First-principles data

PET-OMAD-S (machine-learned potential) gives Mg2CdO3 (magnesium cadmium oxide) (C2/m) a volume per atom of 10.7 Å^3/atom.
DFT (PBE) gives WTiCGe (R3m) a near-Fermi-level density of states (DOS, window half-width ≈ 0.2 eV) of 0.631 states/eV per atom and an average vF of 4.288 10⁵ m/s.
DFT (PBEsol) predicts that Ga3AlP4 (P-4m2) has a Hill-averaged shear modulus GH of 51.18 GPa, an E_Hill of 127.9 GPa, a C11 of 162.9 GPa, a C12 of 31.47 GPa and a C13 of 61.52 GPa.
optB88-vdW predicts that In2GaYN4 (Pm) (at 6 GPa) has a direction-averaged hole mass mh (harmonic mean) of 1.892 m₀.
PW91 predicts that MgCdZn2Se4 (magnesium cadmium zinc selenide) (Cm) (remark: doubtful: it includes the strain energy of another functional's geometry) has a heat of formation of -0.82 eV atom⁻¹.
DFT (PBEsol) predicts that Nb4As3P (P1) (P1 configuration, 38% heteroatomic pairs) has a heat of formation of -0.84 eV atom⁻¹.
DFT (PBE) gives tantalum pentoxide (Pmm2) (ε_biax = +3% in the (100) plane) a ΔE vs. the undeformed cell of 27.66 meV atom⁻¹ and an average in-plane stress (σxx + σyy)/2 (tensile > 0) of 9.688 GPa.
DFT (PBE) predicts that Au2ClBr (P4/mmm) has a heat of formation of 0.36 eV atom⁻¹.
DFT (PBE) gives KTlSnF6 (potassium thallium tin fluoride) (P3m1) a density ρ of 4.986 g/cm³, an average distance from each atom to its closest neighbor of 2.211 angstrom, an a of 6.108 angstrom, a lattice parameter c of 4.908 angstrom and a mean bond length between the K site and its 9 nearest neighbours of 3.025 angstrom.
rev-vdW-DF2 predicts that WMo3O8 (tungsten molybdenum oxide) (P-6m2) ([1-100] axis strained uniaxially by -2%) has an average strain perpendicular to the loading direction of 0.531 %.
PBE0@PBE predicts that strontium zirconate (P4mm) (pressure: 6 GPa) has a computed VBM–CBM gap of 6.01 eV.
DFT (r2SCAN) gives ZrSn3S8 (zirconium tin sulfide) (R-3m) (+1.5% biaxial strain in (0001), no Poisson relaxation) (remark: without LO-TO splitting) a highest Γ-point phonon frequency of 328 cm⁻¹.
vdW-DF-C09 predicts that MnHg2Sn2 intermetallic (Fmmm) has a heat of formation of 0.07 eV atom⁻¹.
DFT (PBEsol) predicts that ScPb2NbO6 (Pmm2) (+1.6% uniaxial strain along [010]) has a volume per atom of 13.7 Å^3/atom.
GFN1-xTB (tight binding) gives SiSn (P63mc) a bulk modulus B0 of 63 GPa.
DFT (PBEsol) predicts that SnGeSTe (R3m) (ε_biax = -2.4% in the (0001) plane) (remark: without LO-TO splitting) has a highest Γ-point phonon frequency of 205 cm⁻¹.
PET-MAD-S 1.6 (machine-learned potential) predicts that Ti2WMoC4 (titanium tungsten molybdenum carbide) (C2/m) (ε_biax = +1% in the (001) plane) has a ΔE vs. the undeformed cell of 3.233 meV atom⁻¹ and an average in-plane stress (σxx + σyy)/2 (tensile > 0) of 5.008 GPa.
DFT (PBEsol) predicts that CoRuCu (P3m1) has a near-Fermi-level density of states (DOS, window half-width ≈ 0.2 eV) of 1.279 states/eV per atom, a spin polarisation in the vicinity of the Fermi level of -23.26 % and a maximum site-projected spin moment of 1.270 Bohr magnetons.
SevenNet-0+D3(BJ) (machine-learned potential) gives ScGa2AlO6 (scandium gallium aluminum oxide) (Cm) (pressure: 5 GPa) a volume per atom of 10.1 Å^3/atom.
DFT (r2SCAN) gives a sheet of CaH2O2 (remark: without LO-TO splitting) a highest Γ-point phonon frequency of 3879 cm⁻¹.
MACE-MPA-0 (machine-learned potential) gives Ga2AlN2As (P3m1) a volume per atom of 14.4 Å^3/atom.
In experiments on Co (Fm-3m), the saturation moment per atom is 1.7 μB (close-packed cubic). rSCAN gives fcc cobalt a magnetization M of 1.83 μB per atom.
MACE-MPA-0 (machine-learned potential) gives FeCoNi2B4 (iron cobalt nickel boride) (Pmm2) (Pmm2 configuration, 20% heteroatomic pairs) an energy measured from that of the Pmm2 ordering with an unlike-pair fraction of 60% of -11.97 meV atom⁻¹.
DFT (PBE) gives In2AgSn (P-3m1) (on the lattice of In2CuSn) (remark: doubtful) an average vF of 9.009 10⁵ m/s.